Task: estimate the r²SCAN result for Mg_Co (6-fold site) in tetragonal tricobalt tetrasulfide (I41/amd) (1 out of 12) (remark: doubtful: the cells may differ in a second way, such as a distortion that only some of them made, so their differences needn't come from the stated change).
Answer: substitutional energy -0.56 eV

Task: estimate the r²SCAN result for As_Se in monoclinic ordered Sb2Se0.5S2.5 (P21/m) (1 out of 4) (remark: doubtful: it includes the strain energy of another functional's geometry).
Answer: substitutional energy 1.57 eV

Task: estimate the r²SCAN result for Ta substituting for Hf in Hf2CO (R-3m) (1 in 14).
Answer: substitutional energy 1.43 eV

Q: What does WC give for Sr substituting for Na in NaI (I4/mmm) (under -1.2% of biaxial strain in the (001) plane, 1 in 16)?
A: The substitutional energy is 1.04 eV.

Q: What does r2SCAN+D3(BJ)-ATM give for F_C in rhombohedral Zr3CN (R3c) (1 out of 6)?
A: The substitutional energy is -2.70 eV.

Q: What does GGA-PBEsol give for Li_Au in A15 AuTi3 (1 out of 8)?
A: The substitutional energy is 3.03 eV.

Task: estimate the GGA-PBE result for Pb_In in rhombohedral ordered In0.2Ga0.8P0.4As0.6 (R3m) (1 out of 4).
Answer: substitutional energy 1.24 eV

Q: What does MACE-MPA-0 (machine-learned potential) give for P_N in rocksalt titanium nitride (Fm-3m) (1 out of 16)?
A: The substitutional energy is 2.61 eV.

Task: estimate the PET-OMat-S (machine-learned potential) result for Cl substituting for Se in a sheet of GePtS2Se2 (1 in 12).
Answer: substitutional energy -0.18 eV

Task: estimate the MACE-MPA-0 (machine-learned potential) result for As_Ge in cubic Si4Ge3C (P-43m) (1 out of 12).
Answer: substitutional energy -0.30 eV

Q: What does vdW-DF-cx give for Mg_Ca in novgorodovaite (CaCH2O3Cl) (1 out of 4) (remark: doubtful: it includes the strain energy of another functional's geometry)?
A: The substitutional energy is 2.07 eV.

Task: estimate the PBE+D3(BJ) result for Ge_Ga (site 1 of 4) in trigonal ordered GaSe0.75S0.25 (P3m1) (1 out of 16) (remark: doubtful).
Answer: substitutional energy 1.61 eV

Q: What does LDA give for Pb substituting for Sc in LuScO3 (P3m1) (1 in 6)?
A: The substitutional energy is 7.58 eV.

Q: What does MACE-MPA-0 (machine-learned potential) give for Br_Cl (next to 1 Mg and 2 Zn) in a sheet of ZnMg2Cl6 (1 out of 18)?
A: The substitutional energy is 0.40 eV.

Task: estimate the GGA-PBE result for Cl_S in monoclinic GaCuSSe (Cc) (biaxial ε_∥ = +0.75% on (001) ≡ {001}_tet, doping level 1/8).
Answer: substitutional energy 1.11 eV

Task: estimate the LDA result for Ag substituting for Li in Li (Im-3m) (1 in 54) (remark: doubtful: it includes the strain energy of another functional's geometry).
Answer: substitutional energy -0.49 eV